First-principles data

| Crystal | System | Functional | Remark | Segregation energy (segregated site minus most favorable site in bulk NiAl) [eV] |
|---|---|---|---|---|
| interstitial O at the asymmetric 52.2° grain boundary (3 -4 0)/(2 -11 10) (Σ75) in CsCl-type NiAl | site ranked 73 of 141 from the most stable by a learned potential, 0.81 solute atoms per nm² | r²SCAN | not checked against measurements; it moved off that site as it relaxed; may depend on the cell's size | -1.55 |